DFT results

With scalar-relativistic r²SCAN, we obtain for a pair of neutral N and Ag atoms in vacuum (lowest electronic state found, relative to the separate atoms) (remark: not checked against measurements) a pair potential V(r) at r = 1.6 Å of 0.464 eV, a pair potential V(r) at r = 1.8 Å of -1.010 eV and a pair potential V(r) at r = 2 Å of -1.331 eV.